Experimentally, unstrained ZnGeP2 (I-42d) has a refractive index of 3.14 (at 2300 nm). Experimentally, unstrained ZnGeP2 (chalcopyrite, I-42d) has an electronic permittivity of 10.07. At the DFT (r2SCAN) level, chalcopyrite-type zinc germanium diphosphide (-0.5% biaxial strain parallel to (110)) shows a lowest optical phonon at the zone centre (negative if imaginary) of 101.0 cm⁻¹, a mean electronic relative permittivity of 10.51 and a long-wavelength refractive index (mean over directions) of 3.242. At the r2SCAN+D3(BJ) level, MgBi$_{2}$Te$_{4}$ (No. 166) shows a volume of 32 Å³/atom. At the DSH level, CsSnSe3 (P-1) shows a computed band gap of 2.7 eV. At the TASK level, Ca2PtSe (R-3m) shows a mean electron effective mass of 0.25 m_e. At the r2SCAN+SOC level, Ta4Ge3P (C2) shows a volume of 17 Å³/atom. At the HSE12s level, SrAg$_{2}$Te$_{2}$ (No. 164) shows a computed band gap of 1.8 eV. At the r2SCAN+rVV10 level, VSeTe (No. 156) shows a density of states within about 0.2 eV of the Fermi level of 0.642 states/eV per atom, a mean Fermi velocity of 2.209 10⁵ m/s, a spin polarisation near the Fermi level of 78.42 % and a largest spin moment on one atom of 1.502 μB. At the HSE12 level, MgBeAsH (No. 156) (with the lattice vectors of MgBePH) (remark: doubtful) shows a computed band gap of 0.2 eV. According to CHGNet 0.3.0 (machine-learned potential), Na2Rh (Fm-3m) (at 4 GPa) has a lowest optical phonon at the zone centre (negative if imaginary) of 167.8 cm⁻¹. At the PBEsol+SOC level, Hf$_{2}$Pt$_{3}$ (No. 139) shows a density of states within about 0.2 eV of the Fermi level of 0.454 states/eV per atom. According to DFT (r2SCAN), RbGaBiH (No. 156) has a volume of 28 Å³/atom. According to DFT (r2SCAN), CsKSb$_{2}$SSe$_{3}$ (No. 1) (-0.75% biaxial strain parallel to (001)) has a static dielectric constant of 17.